Calculated properties

Si(111) with one Cl on each top Si atom, etch step Cl(g) → Cl (on the site's own Si), with the surface's Si-Si and Si-Si (the named bond) parted (the first reaction of Cl• near the Si-Si back bond of (*Si)2SiCl2; once the site has reacted with 1 Cl2), periodic surface cell, 1.15 nm² in area / r2SCAN+rVV10 (remark: an adsorbed atom starts beneath the surface; includes the strain of a crowded layer) / r(Si-Cl) at the TS, bond formed 2.76 Å / lower bound on the magnitude of the transition-state imaginary frequency 210 1/cm
trimethylsilylated amorphous SiO2 (2.1 OSi(CH3)3 nm⁻², 2.1 OH nm⁻²), etch step (*O)3Si(OSi(CH3)3) + HCl(g) → (*O)2SiCl(OSi(CH3)3) + *OH (HCl breaking the Si-O back bond), initial d(Si-O) = 1.59, 1.61, 1.65, 1.65 Å at the reacting Si, 1.65 Å bond broken, cell area 1.45 nm² / r2SCAN+rVV10 (remark: one patch of a glass that a learned potential made; one site of one small amorphous model) / Si-Cl distance at the transition state (a bond that the reaction forms) 2.43 Å / O-H distance at the transition state (a bond that the reaction forms) 1.00 Å / chlorine–hydrogen separation in the transition state for the bond that breaks 1.96 Å / silicon–oxygen separation in the transition state for the bond that breaks 2.00 Å
bare Mo(110), reaction SiH2Cl* → SiH2* + Cl* (further dissociation; following SiH2Cl2 → SiH2Cl* + Cl*; the grafted Si is bonded to three Mo of the surface), 1.12 nm² cell / r2SCAN+rVV10 / R(Si-Cl) in the transition-state geometry, bond broken 2.31 Å / lower bound on the TS imaginary frequency 53 1/cm
Si0.5Ge0.5(100)-(2×1) with one Cl per dimer atom, etch step (*Ge)(*Si)SiCl2 + Cl(g) → (*Si)SiCl3 + *Ge• (Cl• breaking the Si-Ge back bond, from the Si side; once the site has reacted with 1 Cl2), periodic surface cell, 1.22 nm² in area / r2SCAN+rVV10 (remark: includes the strain of a crowded layer; its electronic state is in doubt; one random arrangement of the alloy; the saddle covers only a later part of the step) / r(Si-Cl) at the TS, bond formed 2.09 Å / interatomic Si-Ge distance in the activated complex (bond cleaved by the reaction) 2.86 Å / lower bound on the magnitude of the transition-state imaginary frequency 31 1/cm